Eu2SrWO6 (space group I4/m) by PBE+U -> ΔHf -2.9 eV atom⁻¹
YAlN2 (space group R-3m) by PW91 -> ΔHf -1.5 eV atom⁻¹
Cs2LiInCl4 (space group P4mm) by PET-OMat-S (machine-learned potential) -> ΔHf -1.8 eV atom⁻¹
B2NP (space group C2/m) by r2SCAN (remark: doubtful: it includes the strain energy of another functional's geometry) -> ΔHf -0.3 eV atom⁻¹
InGa3As4 (space group Cc) by SevenNet-0+D3(BJ) (machine-learned potential) -> ΔHf -0.3 eV atom⁻¹
GdGa2AlO6 (space group Cm) by MACE-MPA-0+D3(BJ) (machine-learned potential) -> ΔHf -2.7 eV atom⁻¹
SnWS2Se2 (space group Cm) by r2SCAN (remark: doubtful: it includes the strain energy of another functional's geometry) -> ΔHf -0.4 eV atom⁻¹
Ba2CuS3 (space group P-6) by LDA (remark: doubtful: it includes the strain energy of another functional's geometry) -> ΔHf -1.1 eV atom⁻¹
WMo (space group P4/mmm) by MACE-MPA-0 (machine-learned potential) -> ΔHf 0.0 eV atom⁻¹
VSe2 (vanadium diselenide) (space group Pa-3) by PBE+D3(BJ) -> ΔHf -0.5 eV atom⁻¹
AgMo3 (space group Pm-3m) by LDA -> ΔHf 0.4 eV atom⁻¹
TaNbC2 (space group P-3m1) by SCAN (remark: doubtful: it includes the strain energy of another functional's geometry) -> ΔHf -0.6 eV atom⁻¹